Simulation summary

compound	symmetry	system	functional	result
CaGaPt2Sn	P4/nmm	(101)-oriented surface, 7.9 Å thick	r²SCAN+SOC	vacuum work function 3.42 eV
Ga3NPSb	Imm2	(100)-oriented surface, 3.7 Å thick	r²SCAN+D3(BJ)-ATM	near-Fermi-level density of states (DOS, window half-width ≈ 0.2 eV) 0.169 states/eV per atom
Ca6InO8	Fm-3m	neutral H at an interstitial site, 30-atom supercell	BEEF-vdW	near-Fermi-level density of states (DOS, window half-width ≈ 0.4 eV) 0.537 states/eV per atom
In3GaNAs3	Cm	(010) surface, 6.0 Å film	HSE12s	electron affinity χ 4.28 eV
Ga4MgSe6Te2Zn	C2	-	LDA	atomic volume 25.4 Å³ per atom
CoPdAs6	C2/m	P substituting for As (site 3 of 4), 1 in 24	HSE06	near-Fermi-level density of states (DOS, window half-width ≈ 0.4 eV) 0.293 states/eV per atom
PoGa2Se4	I4/m	-	PBEsol	E_form -0.44 eV per atom
GeSi2Ti6	P31m	Hf replacing Ti (11-fold site), substituted fraction x = 1/18	LDA	near-Fermi-level density of states (DOS, window half-width ≈ 0.4 eV) 0.757 states/eV per atom
Hg3Sr	P63/mmc	-	HSE12	near-Fermi-level density of states (DOS, window half-width ≈ 0.4 eV) 0.419 states/eV per atom
Se6TaZr2	R-3	2D sheet, number of layers: 1	rVV10	vacuum work function 5.12 eV
O3Te	R-3c	Mn replacing Te, doped with 25% manganese	r2SCAN	lattice constant a 4.857 Å; lattice parameter c 12.96 Å; average of the 6 shortest interatomic distances from the doping site 1.840 Å; ΔV_atom/V_atom -4.409 %
GaAl2Sb3	Cc	Hg substituting for Ga, 1 in 6	r2SCAN	lattice constant a 7.557 Å; cell parameter along the b axis 13.12 Å; lattice parameter c 7.566 Å; average of the 4 shortest interatomic distances from the doping site 2.770 Å; ΔV_atom/V_atom 0.781 %